{"compound": "TlCdSbBr6", "space_group": "P312", "system": "(11-20) face, d_slab = 3.6 Å", "method": "r²SCAN+rVV10", "surface energy per unit area [J/m2]": 0.24}